{"compound": "ordered Hg0.75Cd0.25Se", "space_group": "No. 31", "system": "Ni in an interstitial position", "method": "the study of a defect (r²SCAN, against HSE06's band edges)", "defect's formation energy in mid-gap, under the growth that favours it [eV]": 0.55, "interstitial's formation energy in mid-gap, from its element [eV]": 0.32}
{"compound": "Ta4SiC2", "space_group": "No. 63", "system": "isolated Cr impurity", "method": "DFT-PBEsol", "heat of solution of Cr [eV]": 0.13, "heat of solution of Cr at saturation [eV]": 0.61, "change of volume by one atom of Cr [Å³]": -5.1}
{"compound": "MnFeCo2", "space_group": "P4/mmm", "system": "(111) surface", "method": "DFT-r2SCAN", "surface energy [J/m2]": 2.64}
{"compound": "intermetallic Ta2NiRh5", "space_group": "No. 55", "system": "compare: elements", "method": "DFT-PBEsol", "band gap in PBEsol [eV]": 0.00}
{"compound": "Sc4Si2N", "space_group": "I4/mmm", "method": "DFT-r2SCAN", "remark": "the magnetic order is undecided", "net magnetic moment [μB/atom]": 0.10}
{"compound": "Mg8Sn8Sb15P", "space_group": "C2", "method": "HSEsol", "calculated band gap [eV]": 1.05}
{"compound": "Sc2TeSe", "space_group": "R3m", "method": "DFT-r2SCAN", "density [g/cm³]": 5.43, "energy above competing phases [meV/atom]": 43, "cohesive energy [eV/atom]": 4.78, "states at Fermi level [per eV per atom]": 0.12}
{"compound": "TlBiS2 (thallium bismuth sulfide)", "space_group": "No. 166", "method": "QSGW with the vertex", "band gap by QSGW with the vertex [eV]": 1.07, "least direct gap by QSGW with the vertex [eV]": 1.07, "observed": "band gap 0.4 eV"}
{"compound": "BiS2 (bismuth sulfide)", "space_group": "No. 12", "method": "r²SCAN+rVV10", "remark": "no self-trapped carrier was found", "hole self-trapping energy [eV]": 0.00}
{"compound": "MgPd6Sn", "space_group": "P4/mmm", "method": "DFT-r2SCAN", "net magnetic moment [μB/atom]": 0.00}
{"compound": "intermetallic Ta2Rh5Ga", "space_group": "No. 55", "method": "DFT-r2SCAN", "density [g/cm³]": 13.50, "energy above competing phases [meV/atom]": -31, "cohesive energy [eV/atom]": 6.46, "states at Fermi level [per eV per atom]": 0.13}
{"compound": "MnGa2I8 (manganese gallium iodide)", "space_group": "No. 12", "method": "r²SCAN+U+rVV10", "bulk modulus [GPa]": 10}
{"compound": "Nb2MoGaC2 (niobium molybdenum gallium carbide)", "space_group": "No. 194", "method": "DFT-r2SCAN", "net magnetic moment [μB/atom]": 0.00}
{"compound": "YInTe3", "space_group": "Ama2", "method": "r²SCAN+rVV10", "volume [Å³/atom]": 37.9}
{"compound": "TiS3 (titanium sulfide)", "space_group": "No. 11", "system": "(001) face", "method": "band alignment in G0W0 (on r²SCAN's bands)", "ionisation energy by G0W0 [eV]": 6.13, "electron affinity by G0W0 [eV]": 5.02, "barrier for holes from InP by G0W0 at the most stable face [eV]": 0.14, "limiting barrier from InP by G0W0 [eV]": -0.48, "barrier for electrons from InP by G0W0 at the most stable face [eV]": -0.48}
{"compound": "HfZr2C2 (hafnium zirconium carbide)", "space_group": "No. 70", "system": "(100) face", "method": "DFT-r2SCAN", "work function [eV]": 3.44}
{"compound": "intermetallic HfGa", "space_group": "No. 62", "method": "DFT-r2SCAN", "density [g/cm³]": 11.17, "energy above competing phases [meV/atom]": -40, "cohesive energy [eV/atom]": 5.20, "states at Fermi level [per eV per atom]": 0.44}
{"compound": "spinel ZnFe2O4(310) surface", "method": "DFT-r2SCAN", "ionization energy [eV]": 5.60}
{"compound": "Sr2Rh", "space_group": "Fm-3m", "method": "DFT-r2SCAN", "net magnetic moment [μB/atom]": 0.00}
{"compound": "PdPtTe3 (palladium platinum telluride)", "space_group": "No. 166", "method": "r²SCAN+rVV10", "formation energy [eV/atom]": -0.36}
{"compound": "Ir3Si5 (iridium silicide)", "space_group": "No. 14", "system": "Ir-site Cd", "method": "the study of a defect (r²SCAN, against HSE06's band edges)", "defect's formation energy in mid-gap, under the growth that favours it [eV]": 3.26}
{"compound": "antiperovskite La3SnC", "method": "r²SCAN+rVV10", "formation energy [eV/atom]": -0.63}
{"compound": "ordered In0.75Al0.25P", "space_group": "No. 215", "system": "C in an interstitial position", "method": "r²SCAN, against HSE06's band edges", "defect's donor level, below the conduction-band bottom [eV]": 0.71, "defect's acceptor level, above the valence-band top [eV]": 1.65, "defect's deepest level, from the nearer band edge [eV]": 0.71}
{"compound": "Zr2AlN", "space_group": "P63/mmc", "system": "(0001) surface, slab: large", "method": "BEEF-vdW, on RPBE's structures", "adsorption energy of O by BEEF-vdW [eV]": -3.47}